polar orthorhombic (Pca21) ZrO2 with Ga on 6.25% of the cation sites and Nb on 6.25% of the cation sites, zero stress, single Zr28Ga2Nb2O64 SQS, single domain, axis 1 ∥ long axis, axis 3 ∥ P (fluorite reference) by DFT-r2SCAN (remark: not checked against measurements) => stiffness tensor element c11 287 GPa, stiffness tensor element c22 366 GPa, stiffness tensor element c33 377 GPa, stiffness tensor element c23 123 GPa, stiffness tensor element c13 81 GPa, stiffness tensor element c12 105 GPa
InMe3 adsorbed on α-cristobalite SiO2(101) with 4.9 single silanols per nm², coverage 0.61 per nm², intact by HSE06-D3//r2SCAN+rVV10 (remark: the same calculation in r2SCAN+rVV10 missed its lab check) => binding energy to the surface (negative if bound) -0.90 eV
gas-phase formation of Ir(SiH3)(CO)3 and CH3CHCH2 from Ir(CH2CHCH2)(CO)3 and SiH4 by silylation by CCSD(T)//ωB97X-D3(BJ) (remark: not checked against measurements) => ΔrH(298 K) -14.1 kJ mol⁻¹
gas-phase reaction Al(C2H5)Br2 → AlHBr2 + C2H4 by r2SCAN-D4//PBE0-D3(BJ) (remark: the same calculation in ωB97M-V missed its lab check) => ΔrH(298 K) 136.9 kJ mol⁻¹
Li + Ge system (two neutral atoms in free space), lowest potential curve found, separated-atom asymptote set to zero by scalar-relativistic PBE0 (remark: not checked against measurements) => interaction energy at a separation of 1.3 Å 7.006 eV, interaction energy at a separation of 1.4 Å 4.887 eV, interaction energy at a separation of 1.5 Å 3.037 eV, interaction energy at a separation of 1.6 Å 1.564 eV, interaction energy at a separation of 1.8 Å -0.297 eV, interaction energy at a separation of 2 Å -1.217 eV
Ga_Cu defect 4.1 Å below the Cu(111) surface by rev-vdW-DF2 => Ga height above the topmost atoms of the clean surface -4.14 Å, off-centre displacement of the gallium atom 0.01 Å, r(Ga–nearest Cu) 2.57 Å, partial charge on Ga from Bader analysis 0.27 e, maximum host-atom displacement 0.03 Å
wurtzite Al0.75Sc0.25N alloyed with Y at 16.7% of the cation sites, (0001) epitaxial film, biaxial strain of +2%, alloy modelled by one Al28Sc12Y8N48 SQS, spatially uniform P reversal passing through hexagonal BN-like layers by HSE06 on r2SCAN+rVV10 geometries (remark: not checked against measurements) => barrier height for polarization switching 136.2 meV per formula unit
amorphous Al2O3 with 7.2 OH per 100 Å² of surface, reaction O-H* + SiH3Cl → O-SiH3* + HCl, 1.11 nm² periodic slab, gas held at 10 Pa by transition-state theory on HSE06-D3(BJ)//r2SCAN+rVV10 (remark: not checked against measurements; one patch of a glass that a learned potential made; other bonds change too; the slab has a lower form) => Arrhenius desorption energy E_des of the gaseous product, T = 250 °C 0.18 eV, log10(k_des/s⁻¹) of the gaseous product at 250 °C 12.4
CO* on Al-terminated RuAl(100) by rev-vdW-DF2 (remark: this method missed its lab check) => ΔE_ads (negative for stable adsorption) -0.86 eV, formation energy referenced to gas-phase CH4, H2O and H2 1.89 eV
SiFI* ⟶ SiI* + F* dissociation on the mixed Ru/Si-terminated (110) facet of RuSi (CsCl type) by r2SCAN+rVV10//rev-vdW-DF2 (remark: the same calculation in rev-vdW-DF2 missed its lab check) => forward activation barrier from the adsorbed reactant 0.83 eV
low-density a-InGaZnO4 model with ρ = 4.75 g·cm⁻³, H atom (neighbours Zn at 1.74 Å (which has 3 O); nearest O at 2.33 and 2.54 Å) with the most spin in its sphere at interstitial H (charge 0; as H on metal; nearest metals Zn at 1.7 Å, In at 2.6 Å, In at 2.8 Å, In at 3.0 Å and Ga at 3.2 Å) by HSE06 on r2SCAN geometries (remark: a learned potential made the glass; the structure isn't a minimum in HSE06; this form is never the stable one in HSE06) => s-orbital spin population in the atom's PAW sphere 0.287 electrons
N2 O1 Si2 (space group Cmc21, no. 36), silicon monovacancy, overall spin moment 0 μB when the defect charge is -2, 1 μB when it is -3, metastable arrangement when it is -2 by DFT-r2SCAN (remark: a lower electronic state was found; such energies were too low in their lab check) => vertical photoionization energy for electron emission from charge state -3 4.16 eV, vertical emission energy for radiative capture of a hole by the defect in charge state -3 1.46 eV
hydrogenated amorphous silicon carbon nitride (SiCN:H) with 39 at.% H (model composition Si36N22C28H54), one N2 molecule, lowest-energy solute site in one amorphous cell, centred 2.2 Å from the nearest atom of the solute-free host, minimum solute–host separation r(N–H) = 2.47 Å by PBE0-D3(BJ) on r2SCAN+rVV10 geometries (remark: not checked against measurements; the glass is a bond-switching model) => solution energy (relative to the free gas, negative if bound) -0.11 eV
diamond cubic Si (space group Fd-3m, no. 227), arsenic–vacancy pair, net spin moment: 1 μB for charge 0, 0 μB for charge -1 by HISS + one-dimensional multiphonon theory with HSE06 coupling (remark: the spin is unsure; such values missed their lab check badly, and real capture can be far faster) => electron capture cross-section σn at 300 K via direct multiphonon emission, defect charge q = 0 before capture 9.7e-14 cm²
cleavage of the Si–Si bond in the Si cluster model Si(SiH3)F2-SiH3 by H3PO4 in water, explicit solvation by 3 further H2O, 1 mol dm⁻³ etchant, by an associative mechanism by ωB97M-V/SMD//B3LYP-D4 (remark: this method missed its lab check; the change with temperature is unreliable) => overall free-energy barrier ΔG‡ (80 °C, largest climb from the reactants or any earlier minimum) 108.2 kJ mol⁻¹, log10 of the Eyring rate constant per bond (s⁻¹) at 80 °C and 1 M etchant -3.1, overall free-energy barrier ΔG‡ (160 °C, largest climb from the reactants or any earlier minimum) 124.8 kJ mol⁻¹, log10 of the Eyring rate constant per bond (s⁻¹) at 160 °C and 1 M etchant -2.1
wurtzite GaN doped with Zn on 6.25% of cation sites and charge-compensated by vacancies on 2.08% of the N sites, cell and ions relaxed to zero stress, single Ga45Zn3N47 SQS cell by r2SCAN+rVV10 (remark: not checked against measurements) => ε⊥(0) relative to c at fixed strain 9.80, static dielectric constant parallel to c at constant strain, ε∥^S 10.65
amorphous phase of In-Ga-Zn-O with 10:1:1 cation stoichiometry, In atom (bonded to 5 O; 3.69 Å from the defect) at an O vacancy (charge +2; the missing O was bonded to 3 In; nearest metals In at 1.9 Å, In at 2.2 Å, In at 2.6 Å, In at 3.5 Å and In at 3.7 Å) by LAK on r2SCAN geometries (remark: such values missed their lab check, which had only other elements; a learned potential made the glass; the structure isn't a minimum in HSE06; includes a lasting rearrangement of the glass) => ¹¹⁵In NQCC (C_Q) -216 MHz
loss of one Pt atom from Pt(OAc) to give OAc in the gas phase by r2SCAN-D4//ωB97X-D3(BJ) (remark: not checked against measurements; a ground state's spin is unsure) => bond dissociation energy (BDE) at 0 K 2.91 eV
O adatom on clean m-HfO2(001), θ = 0.95 nm⁻² by r2SCAN+rVV10 (remark: the surface is metastable, as it has a lower form) => minimum O-Hf distance between adsorbate O and surface Hf 2.09 Å, min d(O–O) (adsorbate–substrate) 1.49 Å
gaseous Nb(O)Me, name: methyloxoniobium by binary-encounter-Bethe (BEB) theory on Hartree-Fock orbitals with an ωB97M-V threshold (remark: not checked against measurements; Hartree-Fock's electronic state may differ from DFT's) => total electron ionization cross section at 50 eV 9.06 Å², total electron ionization cross section at 70 eV 9.50 Å², total electron ionization cross section at 100 eV 9.25 Å², total electron ionization cross section at 200 eV 7.41 Å², total electron ionization cross section at 500 eV 4.40 Å², total electron ionization cross section at 1000 eV 2.68 Å²
Ge monovacancy in free-standing puckered GeSe monolayer by DFT-HSE06 => most stable charge state for EF at midgap 0.00 e, largest stable q (signed) 0.00 e, lowest stable charge state -2 e
dissociation of H3PO4⁺ into PO(OH)2 and OH⁺ in the gas phase, parent molecule: phosphoric acid by ωB97M-V//ωB97X-D3(BJ) (remark: not checked against measurements) => ΔE_diss(0 K) 7.69 eV
the reaction NH* + O* → OH* + N* on W(110) by r2SCAN+rVV10//rev-vdW-DF2 (remark: the same calculation in rev-vdW-DF2 missed its lab check) => E_act vs. separately adsorbed reactants 1.74 eV
gaseous B(CF3)3, name: tris(trifluoromethyl)borane by B2GP-PLYP-D3(BJ)//ωB97X-D3(BJ) (remark: not checked against measurements) => vertical electron affinity (VEA) 2.12 eV, EA (adiabatic) 2.63 eV, vertical detachment energy of the anion 3.16 eV